According to PBEsol, Se on Si's site in diamond cubic Si (Fd-3m) (neutral) (remark: rough, as its electronic state depends on the k-points; the force constants are rough; sensitive to a small gap between the defect's levels) has a stretching force constant between Se and Si (the 4 nearest Si) of 2.3 eV/Å².